DFT results

| Compound | Symmetry | System | Theory | Remark | Result |
|---|---|---|---|---|---|
| cubic Ca2PtAu | #225 | - | MS0 | - | mean density of states in a window of roughly ±0.4 eV centred on EF 0.450 states/eV per atom |
| hexagonal La3CuSnS7 | #173 | Ag(Cu), substituted fraction x = 1/4 | HSEsol | - | computed maximum gap around the Fermi energy 2.925 eV; computed energy gap between occupied and unoccupied states 2.925 eV |
| cubic indium disilicate (In2Si2O7) | #227 | Cd(In), substituted fraction x = 1/8 | r²SCAN | - | unit-cell parameter a 9.449 Å; mean dopant–neighbour distance over the 2 closest atoms 2.118 Å; change in average atomic volume 0.558 % |
| tetragonal RhPt2Zn(100) surface | #139 | film thickness 3.8 Å | HSE06 | - | mean density of states in a window of roughly ±0.2 eV centred on EF 0.421 states/eV per atom; near-EF spin polarization -29.10 %; largest on-site spin moment 0.854 Bohr magnetons |
| Mo3Te4 | R-3 | Au substituting for Mo, 1 in 12 | r²SCAN | - | unit-cell parameter a 10.51 Å; cell parameter along the c axis 11.72 Å; mean dopant–neighbour distance over the 9 closest atoms 2.869 Å; change in average atomic volume -0.858 % |
| rhombohedral MoPd2(11-20) surface | #166 | film thickness 11.0 Å | OFR2 | - | E_vac − EF 4.5 eV |
| orthorhombic SrLaAg10 | #47 | Pd(Ag) (site 2 of 5), substituted fraction x = 1/20 | HSE06 | - | ΔE_sub -0.6 eV |
| rhombohedral Sc2Zn2O5 | #160 | Hf(Sc) (5-fold site), substituted fraction x = 1/8 | r²SCAN | - | ΔE_sub 1.7 eV |
| monoclinic ordered GeS0.25Se0.5Te0.25 | #6 | - | rev-vdW-DF2 | - | computed maximum gap around the Fermi energy 0.499 eV; computed energy gap between occupied and unoccupied states 0.499 eV |
| cubic MgZrRhIn | #216 | - | vdW-DF-C09 | - | harmonic mean of the directional hole effective masses 0.785 m0 |
| tetragonal ordered Na0.5Li0.5CaTlSn | #115 | - | HSE06 | - | volume per atom 27 Å^3/atom |
| trigonal Ta2CN | #164 | P(N), substituted fraction x = 1/8 | PBEsol | - | ΔE_sub 2.1 eV |
| cubic ScVF6 | #225 | Va(Sc)[0], cell size N_atoms = 32 | r2SCAN+rVV10 | - | cell spin magnetic moment 5 Bohr magnetons; largest on-site spin moment 1.649 Bohr magnetons |
| tetragonal Mg2Rh5NiB2 | #127 | Va(Mg)[0], cell size N_atoms = 40 | PBEsol | doubtful | cell spin magnetic moment 4.357 Bohr magnetons; largest on-site spin moment 0.690 Bohr magnetons |
| tetragonal Hf5Ru4Co(101) surface | #123 | film thickness 6.3 Å | r²SCAN | - | γ_surf 2.8 J/m² |
| Bi2Sb4S3Te6 | Cm | sheet, 1 layer | HISS | - | electron effective mass 0.17 m0 |